delta-WC, dilute solid solution of lutetium / DFT (r2SCAN) / enthalpy of solution of Lu substituting for W: 2.52 eV / heat of solution of lutetium on the tungsten sublattice at the solubility limit: 3.86 eV / volume change per Lu atom substituting for W: 5.9 Å3 / binding energy E_bind of the Lu–vacancy pair (Lu on the W sublattice): 1.12 eV